At the HISS level, C6HfTa5 (#12) shows a DOS within ~0.4 eV of EF of 0.218 states/eV per atom.

At the LDA level, Hf on the Mo site (Hf_{Mo}) in MoNTa (#129) (1/8 substitution) shows a DOS within ~0.4 eV of EF of 0.341 states/eV per atom.

At the OFR2 level, B3TaV (#63) (remark: doubtful: it includes the strain energy of another functional's geometry) shows an enthalpy of formation of -0.8 eV/atom.

At the r2SCAN+D3(BJ)-ATM level, Bi on the Ag site (Bi_{Ag}) in delafossite silver indium oxide (1/7 substitution) shows a total spin moment ms of the cell of 1.926 μ_B.

At the GGA-PBEsol level, Y on the Pu site (Y_{Pu}) (next to 6 B, 2 Pu and 12 Rh) in B4Ir3Pu2Rh3 (#191) (1/4 substitution) shows a DOS within ~0.4 eV of EF of 1.026 states/eV per atom, a spin polarization near the Fermi level of 63.73 %, a total spin moment ms of the cell of 14.5 μ_B and a maximum site-projected spin moment of 4.714 μ_B.

At the r²SCAN level, Ba3Ga4Si2 (#12) shows a lattice parameter a of 12.69 angstrom, a b-axis lattice constant of 4.308 angstrom, a unit-cell edge length c of 9.044 angstrom, a ρ of 5.018 g/cm3, a mean nearest-neighbor separation of 2.833 angstrom and a ∠(a, c) of the conventional cell of 91.25 °.

According to HSE, a (010)-oriented surface of Au3Pd2Sn2 (#12) (8.7 Å thick film) (remark: doubtful) has a DOS within ~0.2 eV of EF of 0.261 states/eV per atom.

According to HSE, a (001) film of Sr2NF (about 13 Å thick, with H for the outermost F) has a VBM depth below vacuum of 3.0 eV.

At the r²SCAN level, a (111) film of TeTi3 (thickness ≈ 7 Å, Hf substituted for the outermost Ti) shows a work function φ of 4.0 eV.

According to GGA-PBEsol, BiSc5Se4 (#71) has a volume of 21 Å3/atom.

At the r2SCAN+D3(BJ) level, InS3Si (#162) shows a direction-averaged hole mass mh (harmonic mean) of 1.643 m0.

At the TM level, Ge4SSn2Te5 (#6) (remark: doubtful: it includes the strain energy of another functional's geometry) shows an energy of mixing ΔE_mix (reference states: SnGe2Te3 and SnGe2S3, both in space group P21/m) of 0.031 meV per atom.

At the HSE level, a neutral vacancy on the O sublattice (V_{O}) in iridium trioxide (#167) (32-atom simulation cell) shows a DOS within ~0.4 eV of EF of 0.364 states/eV per atom.

According to HSE, a (001)-oriented surface of As2CdGeRb (#2) (12.2 Å thick film) has a theoretical minimum vertical band gap of 1.704 eV.

According to r²SCAN, Co4Pt5Cu (Cm) has an enthalpy of formation of 0.0 eV/atom.

According to r²SCAN, a (110)-oriented surface of HgSe2Zn (#122) (6.3 Å thick film) has a VBM depth below vacuum of 5.8 eV.

According to HSE, a (110)-oriented surface of H6KRhSr (#216) (5.4 Å thick film) has a VBM depth below vacuum of 5.6 eV.

At the r²SCAN level, Cr on the Fe site (Cr_{Fe}) (next to 3 Co, 10 Fe and 1 Ge) in CoFe6Ge (#166) (1/24 substitution) shows an energy of substitution of 1.0 eV.

According to mBEEF, the (100) surface of Au3Ag (I4/mmm) (8.1 Å film) (remark: doubtful: it includes the strain energy of another functional's geometry) has a surface energy γ of 0.9 J/m^2.

According to HSE, a (100)-oriented surface of Ni5V (#65) (3.5 Å thick film) (remark: doubtful: it includes the strain energy of another functional's geometry) has a surface energy γ of 2.5 J/m^2.

At the HSE level, As4Rh4SeTe3 (#146) shows a θD from elastic constants of 402.5 K.

According to r2SCAN+SOC, the (001) surface of CePtZn (Pnma) (4.0 Å film) has a magnetization M of 0.4 μB per atom.

At the BEEF-vdW level, a (100)-oriented surface of AsGa2In3Sb4 (#44) (8.9 Å thick film) shows a VBM depth below vacuum of 4.8 eV.

At the GGA-PBEsol level, a (10-11)-oriented surface of BaCa2Mg2Sn2 (#166) (4.3 Å thick film) shows a mean nearest-neighbor separation of 3.028 angstrom, a vertical distance between the film's topmost and bottommost nuclei of 4.417 angstrom and a shortest nearest-neighbor distance of 2.840 angstrom.

At the r2SCAN+SOC level, a (10-11)-oriented surface of Ir2PdY4 (#166) (8.2 Å thick film) shows a work function φ of 2.8 eV.

According to BEEF-vdW, Te on the As site (Te_{As}) in AsGa4P3 (#17) (1/4 substitution) has a theoretical largest spacing between adjacent energy levels near the Fermi level of 1.209 eV and a theoretical ε(lowest unoccupied) − ε(highest occupied) of 0.000 eV. Experimentally, GaP0.75As0.25 (alloy, F-43m) has a band gap of 2.12 eV (300 K, indirect, single-crystal epitaxial film, optical measurement).

According to HSE, InMg2Rh3 (#123) has a theoretical band gap Eg of 0.0 eV.

According to MGGAC, a (100)-oriented surface of GaMnNiPd (#119) (7.6 Å thick film) has a DOS within ~0.2 eV of EF of 0.483 states/eV per atom, a spin polarization near the Fermi level of -15.80 % and a maximum site-projected spin moment of 4.348 μ_B.

At the rVV10 level, Pt2STe3 (#12) shows a volume of 27 Å3/atom.

According to HSE, AgHfS4Sc (#74) has an enthalpy of formation of -1.6 eV/atom.

According to r2SCAN+D3(BJ), Hf2SSeTe2 (#12) has an enthalpy of formation of -1.3 eV/atom.

According to mBJ, Cu on the Mg site (Cu_{Mg}) in chalcopyrite magnesium germanium arsenide (1/8 substitution) has a theoretical largest spacing between adjacent energy levels near the Fermi level of 1.334 eV and a theoretical ε(lowest unoccupied) − ε(highest occupied) of 0.000 eV.